Simulation summary

Crystal, Space group, Case, Functional, Remark, Result, observed
TiPdSi, Pnma, "(110) surface, 6.4 Å film", r2SCAN meta-GGA, -, vacuum work function 4.06 eV, -
AgCu9, P4/m, "neutral vacancy on the Cu sublattice (next to 12 Cu), 30-atom host supercell", r2SCAN meta-GGA, -, average nearest-neighbor outward relaxation at the defect site -0.024 angstrom; maximum host-atom displacement 0.025 angstrom, -
MgScGa (110), F-43m, d_slab = 6.8 Å, DFT-LDA, doubtful: it includes the strain energy of another functional's geometry, surface energy σ 1.23 J/m², -
ZnIn2GeN4 (100), I-42m, d_slab = 9.5 Å, DFT (PBEsol), -, calculated electronic band gap 0.00 eV, -
chalcopyrite copper indium disulfide, -, "Cd dopant on a Cu site, 10% Cd doping", r2SCAN meta-GGA, -, calculated largest eigenvalue gap in the neighborhood of the Fermi level 0.258 eV; calculated HOMO-LUMO gap 0.000 eV, undoped CuInS2 (I-42d): band gap 1.53 eV (bulk)
B3N2As, I-4m2, "neutral N self-interstitial, 30-atom cell, chemical potentials of the pure elements", PET-MAD-S 1.6 (machine-learned potential), -, energy of formation 1.89 eV, -
Co2AgAl3 (110), P4/mmm, d_slab = 4.0 Å, PBEsol+DMFT, -, largest long-lived d-shell local moment in the paramagnetic state 0.484 μ_B; highest instantaneous on-site magnetic moment of the d electrons 1.404 μ_B; quasiparticle mass enhancement 1.761, -
A15 Mo3Ge, Pm-3n, "Zr dopant on a Mo site, on 1 of 24 sublattice sites", HSE06 hybrid DFT, -, density of states within about 0.4 eV of the Fermi energy 0.394 states/eV per atom, -
caesium hexafluorosilicate, Fm-3m, -, DFT (PBEsol), -, mass per unit volume 3.922 g/cm³; average nearest-neighbor distance 2.033 angstrom; unit-cell parameter a 8.840 angstrom; average nearest-neighbor distance around Cs (CN = 12) 3.165 angstrom, a = 8.89 Å (K2PtCl6 type (J1_1))
Ta5Ti3Si8, Cm, -, HSE12s+SOC, -, calculated electronic band gap 0.00 eV, -
HfPtNiIn (110), F-43m, d_slab = 11.3 Å, HISS+SOC, -, calculated electronic band gap 0.00 eV, -
Cs2NiCl5, I4mm, -, r2SCAN+rVV10, -, calculated electronic band gap 0.91 eV, -